Calculated properties

single Sb adatom on bare rutile TiO2(110), unreacted on the surface
functional: rev-vdW-DF2
remark: the same calculation in r2SCAN+rVV10 missed its lab check; depends on the slab's thickness
energy released on adsorbing a free atom from vacuum (positive if exothermic): 1.58 eV

Nb_1 on Pt(111), unreacted on the surface
functional: r²SCAN+rVV10
remark: this method missed its lab check; the program warned about an electronic state
energy released on adsorbing a free atom from vacuum (positive if exothermic): 7.01 eV

a single Ni adatom on monolayer MoTe2, unreacted with the surface
functional: HSE06+D3(BJ)//r²SCAN+rVV10
remark: the same calculation in r2SCAN+rVV10 missed its lab check; an atom lies within the surface
energy released on adsorbing a free atom from vacuum (positive if exothermic): 3.17 eV

single Ni adatom on β-Si3N4(10-10) with 4.5 NH2 and 4.5 NH per nm², unreacted on the surface
functional: r²SCAN+rVV10
remark: this method missed its lab check; may include a change of the surface itself; an atom lies within the surface
energy released on adsorbing a free atom from vacuum (positive if exothermic): 1.61 eV

single Mg adatom on clean TiN(100), unreacted on the surface
functional: GGA-PBEsol
remark: the same calculation in r2SCAN+rVV10 missed its lab check
energy released on adsorbing a free atom from vacuum (positive if exothermic): 0.72 eV

a single W adatom on bare hexagonal La2O3(0001), unreacted with the surface
functional: rev-vdW-DF2
remark: the same calculation in r2SCAN+rVV10 missed its lab check
energy released on adsorbing a free atom from vacuum (positive if exothermic): 2.88 eV

single Zn adatom on 1L h-BN, unreacted on the surface
functional: rev-vdW-DF2
remark: the same calculation in r2SCAN+rVV10 missed its lab check
energy released on adsorbing a free atom from vacuum (positive if exothermic): 0.12 eV

isolated Mg adatom on θ-TaN (0001) whose next N sites are all taken by NH, unreacted on the surface
functional: r²SCAN+rVV10
remark: this method missed its lab check; the program warned about an electronic state; the slab's magnetism may be an artefact; an idealized termination
energy released on adsorbing a free atom from vacuum (positive if exothermic): 2.00 eV

a single Ir adatom on hydroxylated monoclinic HfO2(-111), with 2.3 terminal OH and 2.3 bridging OH per nm², including any reaction with the surface
functional: GGA-PBEsol
remark: the same calculation in r2SCAN+rVV10 missed its lab check; it reacts with the surface, and a lower structure may well be missing
energy released on adsorbing a free atom from vacuum (positive if exothermic): 4.71 eV

single Co adatom on bare C54-TiSi2(001), adsorbate–surface reactions permitted
functional: r²SCAN+rVV10
remark: this method missed its lab check; may include a change of the surface itself; it reacts with the surface, and a lower structure may well be missing; the thin slab distorts; the surface is metastable, as it has a lower form
energy released on adsorbing a free atom from vacuum (positive if exothermic): 5.31 eV

single Mo atom adsorbed on monolayer 1T-SnS2, unreacted on the surface
functional: HSE06+D3(BJ)//r²SCAN+rVV10
remark: the same calculation in r2SCAN+rVV10 missed its lab check
energy released on adsorbing a free atom from vacuum (positive if exothermic): 4.32 eV

single Nb adatom on clean NiSi(010) (Pnma setting with b as the shortest axis), adsorbate–surface reactions permitted
functional: r²SCAN+rVV10
remark: this method missed its lab check; may include a change of the surface itself; it reacts with the surface, and a lower structure may well be missing; the thin slab distorts; the surface is metastable, as it has a lower form
energy released on adsorbing a free atom from vacuum (positive if exothermic): 6.59 eV

Mn_1 on Ta(110), unreacted on the surface
functional: GGA-PBEsol
remark: the same calculation in r2SCAN+rVV10 missed its lab check
energy released on adsorbing a free atom from vacuum (positive if exothermic): 3.81 eV

single Zn adatom supported on a MoSe2 monolayer sheet, unreacted on the surface
functional: r²SCAN+rVV10
remark: this method missed its lab check
energy released on adsorbing a free atom from vacuum (positive if exothermic): 0.20 eV

single Sb adatom on the hydroxylated (0001) surface of α-Al2O3, 15.3 bridging OH groups per square nanometre, unreacted on the surface
functional: GGA-PBEsol
remark: the same calculation in r2SCAN+rVV10 missed its lab check
energy released on adsorbing a free atom from vacuum (positive if exothermic): 0.59 eV

a single Mg adatom on Ir(111), unreacted with the surface
functional: r²SCAN+rVV10
remark: this method missed its lab check
energy released on adsorbing a free atom from vacuum (positive if exothermic): 2.99 eV

one Re atom adsorbed on α-cristobalite SiO2(101) with a surface F density of 4.9 nm⁻², unreacted on the surface
functional: GGA-PBEsol
remark: the same calculation in r2SCAN+rVV10 missed its lab check; rests on an intact structure that is metastable against reacting with the surface
energy released on adsorbing a free atom from vacuum (positive if exothermic): 0.06 eV

single tin adatom on bare WC(0001) ending in W, unreacted on the surface
functional: r²SCAN+rVV10
remark: this method missed its lab check
energy released on adsorbing a free atom from vacuum (positive if exothermic): 4.20 eV

single Ru_ad on bare, dimerized Ge(100) (buckled, p(2×2)), adsorbate–surface reactions permitted
functional: HSE06+D3(BJ)//r²SCAN+rVV10
remark: the same calculation in r2SCAN+rVV10 missed its lab check; an atom lies within the surface; it reacts with the surface, and a lower structure may well be missing
energy released on adsorbing a free atom from vacuum (positive if exothermic): 5.55 eV

Mg_1 on Al(111), unreacted on the surface
functional: RPBE
remark: the same calculation in r2SCAN+rVV10 missed its lab check
energy released on adsorbing a free atom from vacuum (positive if exothermic): 0.81 eV

isolated Al atom on Mo(110) with a (2×1) O superstructure (1/2 ML, triply coordinated hollow sites), adsorbate–surface reactions permitted
functional: RPBE
remark: the same calculation in r2SCAN+rVV10 missed its lab check; it reacts with the surface, and a lower structure may well be missing
energy released on adsorbing a free atom from vacuum (positive if exothermic): 2.78 eV